At the r2SCAN meta-GGA level, MgMoCo [P4/nmm, No. 129] shows a net spin moment of 0.57 μB per atom.
At the r2SCAN meta-GGA level, La2HfO5 [Cmc21, No. 36] shows a net spin moment of 0.00 μB per atom.